Within r2SCAN+SOC, a Ta_V center in V2AlC MAX phase (substitution level 1/16) is found to have a mean density of states in a window of roughly ±0.4 eV centred on E_F of 0.516 states/eV per atom.